DFT results

| compound | space group | theory | mass density [g/cm3] | ⟨d$_{NN}$⟩ [Å] | lattice constant a [Å] | c-axis lattice parameter [Å] | average of the 12 shortest interatomic distances from the Al site [Å] |
|---|---|---|---|---|---|---|---|
| Zr4AlCdC2 | P-6m2 | r2SCAN meta-GGA | 6.129 | 2.504 | 3.325 | 14.95 | 3.189 |